DFT results

[HSE06//r²SCAN+rVV10] initially bare amorphous Al2O3 slab with 2.7 O/nm² removed and 2 Cl added in place of each, 1.11 nm² cell (remark: a rebuilt layer, which a real surface needn't reach; one patch of a glass that a learned potential made): modification-induced vacuum level shift, measured against the potential deep inside the slab = 0.75 eV
[r²SCAN] baddeleyite-type hafnium(IV) oxide, H(i)–v(Hf) complex, charge -1: Bader charge of one Hf atom 3.7 Å from the defect center = 2.61 e, Bader charge of one Hf atom 3.9 Å from the defect center = 2.66 e
[harmonic transition-state theory on optB88-vdW//rev-vdW-DF2] the reaction Mo(C6H6)2* → Mo(C6H6)* + C6H6* on Mo(110) (remark: the same calculation in rev-vdW-DF2 missed its lab check on barriers; the path may rise further; only an estimate, as no saddle converged): log10(kf/s⁻¹) at 200 °C = 11.4, log10(kf/s⁻¹) at 300 °C = 11.5, log10(kf/s⁻¹) at 400 °C = 11.6, log10 of the site-normalized backward rate constant in s⁻¹ at unit coverages, 300 °C = -17.1, log10 of the reaction probability per gas-surface collision at 300 °C = 0.0
[DD-r²SCAN] alpha-quartz silicon(IV) oxide, P(Si)–N(O) complex, in its lowest form at each charge (remark: not checked against measurements): (0/1+) level relative to the valence band maximum = 3.45 eV, ∂(ε(+1/0) − E_VBM)/∂P = 25 meV/GPa, pressure coefficient of EC − ε(+1/0) = 104 meV/GPa
[r²SCAN] a-InGaZnO4 at a low density of 5.53 g/cm³, In atom (bonded to 5 O; to 6 O without the defect; 2.51 Å from the defect) at an O vacancy holding one H (charge +1; as H on metal; the missing O was bonded to 4 In; nearest metals In at 2.2 Å, In at 2.3 Å, In at 2.5 Å, In at 2.5 Å and Ga at 3.5 Å) (remark: not checked against measurements; a learned potential made the glass; without the cell's charged background, about 0.2 eV higher per unit of positive charge; with the core hole its sign may differ): In 1s binding energy shift in the initial-state approximation, relative to the In mean in the pristine film = 0.19 eV, In 1s BE shift (initial state only, same atom, defective minus pristine) = 0.27 eV
[r²SCAN] monoclinic gallium sesquioxide, H(i)–C(O) complex, charge +1, at a 3-fold site of O, C1 symmetry, atom: the defect's C, with 1 O and 3 Ga as neighbours: highest single-atom vibrational wavenumber with all other atoms frozen = 798 cm-1, single-atom vibrational frequency along the axis of intermediate stiffness with all other atoms frozen = 734 cm-1, ν̃_E (softest axis, all other atoms fixed) = 577 cm-1
[ωB97M(2) with measured sublimation enthalpies] RhH(PF3)4(g) + 2 O2(g) → Rh(s) + 4 POF3(g) + (1/2) H2(g) (remark: the same calculation in ωB97M-V missed its lab check): enthalpy of reaction at 298 K = -9.71 eV
[CCSD(T)//ωB97X-D3(BJ)] gas-phase dissociative electron attachment e⁻ + PH2(vinyl) → PH(vinyl) + H⁻ (remark: not checked against measurements): 0 K thermochemical threshold energy = 2.52 eV
[PBEsol] Si(100)-(2×1) with coadsorbed NH2 and H (one pair per dimer, all NH2 along one edge of the dimer row), band of the wag of NH2 bonded to Si (mixed with the Si-N stretch of NH2 bonded to Si; 4 modes per cell) at the reacting site before the step N-H* + MoO2Cl2 → N-MoO2Cl* + HCl, 1.2 nm² cell (remark: not checked against measurements): IR intensity per cell with the field normal to the surface = 200 km/mol
[RPBE//rev-vdW-DF2] surface reaction SiClI2_ads → SiI2_ads + Cl_ads on CoSi2(110), Co/Si termination (remark: not checked against measurements; an adsorbate has partly split): reaction energy at infinite separation of the adsorbed species = 0.12 eV
[r²SCAN+rVV10//rev-vdW-DF2] Sc(C2H4)I2 on the mixed aluminum/scandium-terminated Al3Sc (111) surface (remark: the same calculation in rev-vdW-DF2 missed its lab check): ΔE_form (ref. Sc(s), CH4(g), HI(g), H2(g)) = -3.93 eV
[binary-encounter-Bethe (BEB) theory on Hartree-Fock orbitals with an ωB97M-V threshold] gaseous Ni(OAc)2, name: bis(acetato)nickel (remark: not checked against measurements; Hartree-Fock's electronic state may differ from DFT's; a ground state's spin is unsure): maximum total ionisation cross section by electron impact = 16.0 Å², electron energy at which the ionization cross section peaks = 98 eV
[r²SCAN+rVV10] single Fe atom on freestanding 1T-SnS2 monolayer with one S vacancy in the top S layer, at the transition state for passing through: atom height above the monolayer mid-plane = 0.26 Å, QTAIM charge of Fe = 0.48 e, Hirshfeld spin population of Fe, N↑ − N↓ = 1.79 μ_B, total magnetization = 2 μ_B, shortest Fe-S distance = 2.09 Å, shortest Fe-Sn distance = 2.41 Å
[a collision-limit estimate on CCSD(T)//PBE0-D3(BJ)] the gas-phase reaction TiF4(NHMe2) → TiF4 + HNMe2 (remark: not checked against measurements): log10 of the upper limit to the high-pressure-limit rate constant (s⁻¹) at 200 °C = 6.8, log10 of the upper limit to the high-pressure-limit rate constant (s⁻¹) at 300 °C = 8.7, log10 of the upper limit to the high-pressure-limit rate constant (s⁻¹) at 400 °C = 10.1
[optB88-vdW//rev-vdW-DF2] cyclo[CHCHCHCHCHCHCHCH] adsorbed on Cu(111) (remark: the same calculation in rev-vdW-DF2 missed its lab check): Ead (negative = bound) = -1.72 eV, formation energy referenced to gas-phase CH4 and H2 = 8.72 eV
[r²SCAN] 4H-carborundum [P63mc], C(i)–P(C) complex, 4H polytype, charge -1, on the C site with 4 Si at 1.88 to 1.90 Å (remark: such values missed their lab check): initial-state C 1s core-level binding energy shift relative to the pristine crystal for an atom 1.4 Å from the defect center = -1.99 eV, initial-state C 1s core-level binding energy shift relative to the pristine crystal for an atom 2.0 Å from the defect center = -1.17 eV, initial-state C 1s core-level binding-energy shift relative to the perfect crystal (single atom 2.6 Å from the defect center, lower value of the 2 inequivalent sites at that distance) = -1.02 eV, initial-state ΔEB(C 1s) w.r.t. perfect crystal (one atom at r = 2.6 Å from defect center, higher-valued of 2 site types at this r) = -0.94 eV, initial-state C 1s core-level binding energy shift relative to the pristine crystal for an atom 3.5 Å from the defect center = -0.34 eV, initial-state C 1s core-level binding energy shift relative to the pristine crystal for an atom 3.7 Å from the defect center = -0.71 eV